Calculated properties

NiO (Fm-3m) (-2.4% biaxial strain in the (001) plane) was studied in rigid-ion Morse (force field), where its elastic strain energy equals 14.31 meV atom⁻¹ and its mean biaxial stress (tension positive) equals -11.11 GPa. Within Tersoff (force field), Ge3Si7 (Imm2) (+3% biaxial strain in the (001) plane, other dimensions held) is found to have an elastic strain energy of 22.66 meV atom⁻¹ and a mean biaxial stress (tension positive) of 5.466 GPa. La5YO9 (P3m1) (-1.5% biaxial strain in the (11-20) plane) was studied in MACE-MPA-0 (machine-learned potential), where its elastic strain energy equals 2.946 meV atom⁻¹ and its mean biaxial stress (tension positive) equals -1.981 GPa. Ti2IrNiSi2 (#11) (under uniaxial strain of +0.75% in the [001] direction) was studied in r²SCAN, where its elastic strain energy equals 0.514 meV atom⁻¹ and its uniaxial normal stress (compression negative) equals 1.911 GPa. Na2SrSnO4 (#187) (under uniaxial strain of +0.8% in the [0001] direction) was studied in PET-MAD-S 1.6+D3(BJ) (machine-learned potential), where its elastic strain energy equals 0.508 meV atom⁻¹ and its uniaxial normal stress (compression negative) equals 1.238 GPa. Within GGA-PBE, Si3Ge5 (P-43m) (-1% biaxial strain in the (001) plane) is found to have an elastic strain energy of 1.884 meV atom⁻¹ and a mean biaxial stress (tension positive) of -1.390 GPa. WMoN2 (P3m1) (+3% biaxial strain in the (0001) plane) was studied in r²SCAN (remark: doubtful), where its elastic strain energy equals 39.21 meV atom⁻¹. Sr3Zr2NbO9 (P-3m1) (+1.5% uniaxial strain along [11-20]) was studied in PET-OMat-S (machine-learned potential), where its elastic strain energy equals 1.534 meV atom⁻¹ and its uniaxial normal stress (compression negative) equals 2.633 GPa. Within PET-OMAD-S (machine-learned potential), ordered Cd0.5Zn0.5S0.5Se0.5 (#156) (+3.6% axial strain along [0001] at fixed cross-section) is found to have an elastic strain energy of 10.51 meV atom⁻¹ and a uniaxial normal stress (compression negative) of 3.964 GPa. Cr3Fe3Sn2 (#187) (+2% axial strain along [0001] at fixed cross-section) was studied in PET-OMat-S (machine-learned potential), where its elastic strain energy equals 4.081 meV atom⁻¹ and its uniaxial normal stress (compression negative) equals 4.497 GPa. B2 TiZn ((001) in-plane biaxial strain of -0.8%) was studied in PET-MAD-S 1.6 (machine-learned potential), where its elastic strain energy equals 0.251 meV atom⁻¹ and its mean biaxial stress (tension positive) equals -0.271 GPa. A 2D sheet of MoS2 (under an in-plane biaxial strain of -2%) was studied in GFN1-xTB (tight binding), where its elastic strain energy equals 9.101 meV atom⁻¹ and its average in-plane stress (tensile positive) equals -2.225 N/m.